{"formula": "pyrochlore Ca2Ru2O7", "case": "point defect Os_Ru, 1 in 8", "xc": "PBEsol", "spin polarization around the Fermi energy [%]": -1.03}
{"formula": "Fe4CoPt2Ni", "sg": "P4mm", "case": "(110) surface, 5.7 Å film", "xc": "r2SCAN", "remark": "doubtful", "spin polarization around the Fermi energy [%]": -43.77}